First-principles data

| crystal | symmetry | case | functional | remark | net spin moment [Bohr magnetons per atom] |
|---|---|---|---|---|---|
| BaCoO6Os | P312 | (11-20) surface, 5.1 Å thick film | DFT-r2SCAN | - | 0.33 |
| Co4Pd | R-3m | (11-20) surface, 8.9 Å thick film | DFT-PBEsol | - | 1.44 |
| rock salt BiPu | - | (110) surface, 11.1 Å thick film | PBEsol+SOC | not the ground state | 2.42 |
| Ge3NiTi4 | I4/mcm | (100) surface, 9.7 Å thick film | DFT-r2SCAN | - | 0.31 |